zincblende Si0.5Ge0.5, defect pair of a Si-site vacancy and P at the Ge position, an ordered alloy, charge 0, spin 1/2, about Cs symmetry, nucleus: Si with 4 Ge at 2.39 to 2.43 Å, 5.91 Å from the atom with the most spin, mean of 2 alike / r2SCAN on HSE06 geometries / ∫(ρ↑ − ρ↓) dV over the atom's Voronoi cell: 0.032 electrons
bare iridium (111) facet, etch step O3(g) → O (on 1 Ir) + O2 (on 2 Ir) (O3 breaking its O-O bond), surface unit cell of 1.02 nm² / rev-vdW-DF2//r2SCAN+rVV10 (remark: not checked against measurements) / pre-reaction adsorption energy, negative for a bound state: -2.47 eV
gaseous CHF2CHF⁺, singlet, cation of: 1,2,2-trifluoroethyl radical / ωB97X-D3(BJ) / min. signed Hirshfeld charge on one F atom: -0.02 e / highest Hirshfeld charge on any F atom: 0.17 e / minimum Hirshfeld group charge q(CH): 0.31 e / highest net charge on an individual CH group from Hirshfeld population analysis: 0.56 e
alpha-quartz silica (space group P3_221), defect pair of a Si-site vacancy and F at the O position, q = 0, S = 1/2, approximately C1 symmetry / PBEsol on HSE06 geometries / total fluorine spin population: 0.00 electrons / total oxygen spin population: 1.00 electrons / total silicon spin population: 0.00 electrons
amorphous phase of In-Ga-Zn-O with 3:1:1 cation stoichiometry, O atom (bonded to 2 In and 1 Ga; 3.29 Å from the defect) at interstitial H (charge +1; as a hydroxyl; nearest metals In at 2.6 Å, In at 2.7 Å, In at 2.8 Å, Ga at 2.8 Å and In at 3.0 Å) / DFT (r2SCAN) (remark: not checked against measurements; a learned potential made the glass; without the cell's charged background, about 0.2 eV higher per unit of positive charge; with the core hole its sign may differ) / O 1s XPS binding energy shift (initial-state approximation) referenced to the mean of all O sites in the defect-free film: -0.03 eV / initial-state oxygen 1s core-electron binding energy minus that of the same atom without the defect: 0.05 eV
the gas-phase reaction Co(dmap)2 + H2O → Co(OH)(dmap) + Hdmap, dmap: 1-dimethylamino-2-propoxo / PBE0-D3(BJ) (remark: not checked against measurements; the saddle lies below the separated products; the products need a change of spin; the barrier from the reactants' complex may be much higher) / ΔH^‡ at 298 K for one step, referenced to isolated reactants: 10.7 kJ mol⁻¹ / single-step activation entropy from isolated reactants at T = 298 K, p = 1 bar: -155 J/(mol K)
otherwise adsorbate-free Si(001)-(2×1), reaction GeH3* → GeH2* + H* (decomposition of an adsorbed fragment; the group's H moves to a surface Si atom that is bonded to its site, and its Ge atom bonds to a surface Si atom that is bonded to its site) at neighbouring atoms of two dimers in one row (Si-GeH3 and Si-H), surface cell area 2.36 nm² / HSE06-D3(BJ)//r2SCAN+rVV10 (remark: not checked against measurements) / ΔE to the best-site product found: -0.96 eV
amorphous InGaZnO4 (cooled at 3 K/ps), O atom (bonded to 3 In and 1 Ga; 2.88 Å from the defect) at an O vacancy holding one H (charge -1; as H on metal; the missing O was bonded to 3 Ga; nearest metals Ga at 1.9 Å, Ga at 2.4 Å, Ga at 2.5 Å, Ga at 2.7 Å and Zn at 3.4 Å) / DFT (r2SCAN) (remark: such values missed their lab check; a learned potential made the glass; it may ionize in a larger cell; metals trap two of the electrons, and in HSE06 such forms are almost never as stable as charge +1) / ¹⁷O QCC (C_Q): 2.26 MHz / electric-field-gradient (EFG) asymmetry η: 0.40
amorphous ternary oxide containing indium and zinc in a mole ratio of 1 to 2, O atom (bonded to 1 In and 4 Zn; to 1 In and 3 Zn without the defect; 3.77 Å from the defect) at interstitial H (charge +1; as a hydroxyl; nearest metals Zn at 2.5 Å, Zn at 2.5 Å, In at 2.7 Å, In at 2.9 Å and Zn at 3.1 Å) / HSE06 on r2SCAN geometries (remark: such values missed their lab check; a learned potential made the glass; includes a lasting rearrangement of the glass) / ¹⁷O QCC (C_Q): 1.99 MHz
monoclinic hafnium oxide, Co in an interstitial position, lowest-energy configuration for each charge state / DFT (r2SCAN) (remark: the supercell may bias an open shell's anisotropy; not checked against measurements) / minimum principal component of the elastic dipole tensor, charge state +3, Fermi level at the valence band maximum (positive for expansion): 1.4 eV / intermediate principal value of the elastic dipole tensor (positive = expansive) for charge state +3, Fermi level at the VBM: 9.9 eV / maximum eigenvalue of the elastic dipole tensor P_ij for q = +3 and E_F = E_VBM (positive = expansive): 15.7 eV
HF-covered Ge(100), 4.7 molecules/nm² adsorbed on the clean p(2×2) buckled-dimer reconstruction, reaction HF(g) → HF(surface, split or whole), surface unit cell of 1.28 nm² / r2SCAN+rVV10 (remark: this method missed its lab check on metals; a rebuilt layer, which a real surface needn't reach) / coverage-averaged reaction energy, 0 → this coverage: -1.42 eV / mean differential reaction energy over the coverage step from 3.1 per nm² to this coverage: -0.88 eV
parallel-stacked bilayer InSe halfway between the AbbA BccB and AbbA CaaC stackings, at 8 GPa vertical pressure, sites listed from the bottom up, capitals for anions / HSE06-D3(BJ) on r2SCAN+rVV10 geometries (remark: not checked against measurements; sensitive to the layer spacing, which this method didn't relax) / energy (enthalpy) relative to AbbA BccB stacking: 126.86 meV per unit cell
aluminum nitride (space group P6_3mc), ordered alloy formed by replacing 1 out of every 4 Al atoms with Ga, wurtzite-type, uncharged Al3GaN4 cell with P3m1 symmetry, Ga ordered into full (0001) monolayers, shear plane (10-10), shear direction [-12-10], stress-free in all other components / DFT (PBEsol) (remark: not checked against measurements; earlier instabilities weren't tested) / theoretical strength in shear τ_th (first local maximum of the Cauchy stress): 17.6 GPa / engineering shear strain at peak shear stress: 23.3 % / Δτ_ideal/τ_ideal(pure host): 4.8 %
transition state for the gas-phase silylation reaction GeH4 + SiH4 → GeH3SiH3 + H2, on the singlet potential energy surface / ωB97X-D3(BJ) / abs(ν_imag): 1657 1/cm / additional inter-reactant Ge–H bond distance: 3.03 Å / Ge-H Mayer bond order (extra bond between the reactants): 0.13 / additional inter-reactant H–Si bond distance: 1.63 Å / H-Si Mayer bond order (extra bond between the reactants): 0.42 / q_Hirshfeld (first reactant fragment): 0.06 e
H transfer from CH3CH2OH* to Me-amd* to form HMe-amd* and CH3CH2O* on Rh(111), HMe-amd: N,N'-dimethylacetamidine, Me-amd: N,N'-dimethylacetamidinate / rev-vdW-DF2 / stretched O-H bond length in the TS geometry (bond breaking): 1.18 Å / d_TS(N-H), forming bond: 1.35 Å / magnitude of the imaginary vibrational wavenumber at the saddle point, slab kept rigid: 832 1/cm / net adsorbate charge at the transition state from Bader analysis: -0.56 e / ZPE correction to E_a,fwd: -0.13 eV
the reaction CH2C* → CHC* + H* on W(110) / non-spin-polarized r2SCAN+rVV10//rev-vdW-DF2 in VASP (remark: the same calculation in rev-vdW-DF2 missed its lab check; these minima needn't be the lowest) / E_a,fwd (from the adjacent pre-TS minimum): 0.107 eV / intrinsic reverse barrier from the local minimum adjoining the transition state on the product side: 1.374 eV
rhodium aluminide (space group Pm-3m), free-standing (110) slab, 1.05 nm thick,, 5 atomic layers thick, top surface covered by an ordered nitrogen overlayer at 8 atoms nm⁻² / PBEsol on rescaled r2SCAN geometries (remark: not checked against measurements) / energy of adsorption per nitrogen atom from 1/2 N2, negative when bound, neglecting zero-point vibrations: 0.60 eV
beta-silicon nitride (space group P6_3/m), nitrogen vacancies, 6h position of the nitrogen sublattice, defect charge +1, 1×10^20 defects per cm³, scattering by free carriers ignored / r2SCAN + T-matrix and Boltzmann transport (remark: this method missed its lab check on dopants that give free carriers; the defect's scattering is probably a little low; this method makes the pure crystal's conductivity far too high; a lower structure may have been missed; this charge state may not be the stable one) / κ_lat perpendicular to c at 300 K: 70.2 W/mK / κ_L ∥ c at 300 K: 124 W/mK
the gas-phase oxidative addition IrCp + H2 → IrH2Cp / ωB97X-D3(BJ) / Ir partial charge in the first reactant (Hirshfeld scheme): 0.05 e / length of the reacting H–H bond in the second reactant: 0.76 Å / MBO(H–H) for the reacting bond in the second reactant: 1.00
gas-phase ligand exchange Rh(CH2CHCHCH2)Cp + Al(CH3)3 → Rh(CH2CHCHCH2)(CH3) + Al(CH3)2Cp / ωB97X-D3(BJ) / new Rh–C bond length in the first product: 2.02 Å / Mayer bond order of the first product's new rhodium–carbon bond: 0.94 / Hirshfeld atomic charge of rhodium in product 1: 0.32 e / new Al–C bond length in the second product: 2.26 Å / Mayer bond order of the new Al-C bond in the second product: 1.88 / Hirshfeld charge on Al in the second product: 0.50 e
OH-terminated amorphous Al2O3 (7.2 OH nm⁻²), reaction O-H* + MoO2Cl2 → O-MoO2Cl* + HCl at a full inhibitor layer of bis(dimethylamino)dimethylsilane (bound by SiMe2(NMe2)2 + H* → SiC4H12N* + C2H7N; 1.8 per nm²), 1.11 nm² surface unit cell / r2SCAN+rVV10 (remark: one patch of a glass that a learned potential made; the slab has a lower form) / transition-state H–Cl distance (reacting atoms): 1.47 Å / transition-state Mo–O distance (reacting atoms): 1.90 Å / transition-state O–H distance (reacting atoms): 1.29 Å / transition-state Mo–Cl distance (reacting atoms): 3.05 Å
the reaction COH* → OH* + C* on Si-terminated NbSi2(10-12) / RPBE//rev-vdW-DF2 / activation energy from the adsorbed reactant: 0.69 eV
MoO2Cl2 adsorbed on bare wurtzite ZnO(10-10), coverage 0.75 per nm², intact / r2SCAN+rVV10 (remark: not checked against measurements; partly dissociated, with a bond stretched by over 18%; at best metastable, as a reacted form is lower in r2SCAN+rVV10) / electronic adsorption energy ΔE_ads, exothermic negative: -2.79 eV
Cl⁻ production by DEA to gas-phase AlCl2(NCO) with AlCl(NCO) as the neutral fragment / B2GP-PLYP-D3(BJ)//ωB97X-D3(BJ) (remark: not checked against measurements) / thermochemical onset at 0 K: 1.45 eV
freestanding (11-20)-oriented α-Ga2O3 (corundum structure, R-3c) film 6 cation layers thick, indexed with a = 5.0 Å, b = 5.0 Å, c = 13.4 Å, coverage of 4 H2O per 39 Å² on each surface / r2SCAN on r2SCAN+rVV10 geometries (remark: not checked against measurements) / energy relative to the bulk β (C2/m) phase and free H2O at 0 K: -72.9 meV per cation / energy of the crystal that it was cut from relative to the bulk β (C2/m) phase: 28.6 meV per cation
O/TiN(111) (1 ML in bulk-continuation N sites, 1/3 of the O present as OH), C atom (bonded to H and 2 C; one of 5 alike) of intact adsorbed benzaldehyde, areal coverage of 1.08 per square nanometer / r2SCAN+rVV10 (remark: an idealized termination; a bond of the surface opens) / bond distance R(C–H): 1.09 Å / minimum bond distance r_min(C–C): 1.38 Å / length of the longest carbon–carbon bond: 1.40 Å / height relative to the topmost heavy atom of the surface before adsorption: 3.2 Å
amorphous In-Ga-Zn oxide (In:Ga:Zn = 1:2:1), O atom (bonded to 1 In, 1 Ga and 1 Zn; 3.22 Å from the defect) at an O vacancy (charge +2; the missing O was bonded to 1 In, 2 Ga and 1 Zn; nearest metals Ga at 2.4 Å, Zn at 2.5 Å, In at 2.5 Å, Ga at 2.8 Å and Ga at 3.6 Å) / HSE06 on r2SCAN geometries (remark: such values missed their lab check; a learned potential made the glass) / ¹⁷O QCC (C_Q): 5.12 MHz
amorphous Si2N2O (1.7 NH2/nm², 3.4 OH/nm², 3.4 NH/nm²), reaction OH* + aniline → NHPh* + H2O, 1.18 nm² surface unit cell / optB88-vdW//r2SCAN+rVV10 (remark: r2SCAN+rVV10 missed its lab check on barriers; its edge-sharing tetrahedra may be unusually reactive; one patch of a glass that a learned potential made; the slab has a lower form) / activation energy from the adsorbed state: 1.72 eV / E_TS − E(separated reactants): 0.80 eV
bare Ru(0001), ordered monolayer of the thiol C2H6S (R-SH → RS* + ½ H2, R = ethyl), 4.54 molecules per nm², 2 per cell / BEEF-vdW on rev-vdW-DF2 geometries (remark: not checked against measurements) / monolayer formation energy per molecule from the uncoated substrate and the vapor (negative values favorable): -1.82 eV / φ (uncoated substrate): 5.23 eV
B impurity at a coherent Rh(111)–Ru(0001) interface, replacing one Rh atom 2.5 Å from the interface, one solute per 0.75 nm², 1:1 commensurate surface cells, twist angle 0°, in-plane strains of -0.6% and -0.6% in Ru / DFT (r2SCAN) (remark: not checked against measurements; an idealized interface, with no sites tried inside the Ru; the solute relaxes over 1 Å off that site) / solute trapping energy relative to an interstitial site in bulk Rh, negative if trapped: 1.25 eV
4H-SiC(0001), with one H on each top Si atom, after adsorbing 6.1 HF per nm², surface unit cell of 0.98 nm² / r2SCAN+rVV10 (remark: a rebuilt layer, which a real surface needn't reach; on the hexagonally stacked one of this polytype's two terraces) / Bader charge before modification (mean), lifted surface Si bonded to 3 added F: 2.87 e / final mean Bader charge on lifted surface Si with 3 bonds to added F: 3.27 e / mean intact Si–C back-bond length prior to modification for a raised surface Si atom that binds 3 added F: 1.879 Å / avg. Si–C backbond length, post-modification (intact bonds only, raised surface Si with 3 added F attached): 1.847 Å
fivefold-coordinated site on ScF3(100), reaction ScBr2* + F* → Sc vacancy + ScFBr2(g) at a top Sc atom (originally bonded to 5 F), surface unit cell of 1.62 nm² / ωB97M-V//r2SCAN+rVV10 (remark: not checked against measurements; a state may be metastable; the vacancy's form may be peculiar to r2SCAN+rVV10) / E_des(etch product): 5.71 eV